First-principles data

| formula | symmetry | theory | remark | mixing enthalpy with respect to Cm Mg<sub>2</sub>CdZnSe<sub>4</sub> and Cm Mg<sub>2</sub>CdZnS<sub>4</sub> [meV atom⁻¹] |
|---|---|---|---|---|
| ZnCdMg<sub>2</sub>Se<sub>3</sub>S | Cm | PBEsol+D3(BJ) | doubtful: it includes the strain energy of another functional's geometry | -7.934 |
| ZnCdMg<sub>2</sub>SeS<sub>3</sub> | Cm | HISS | doubtful: it includes the strain energy of another functional's geometry | 4.705 |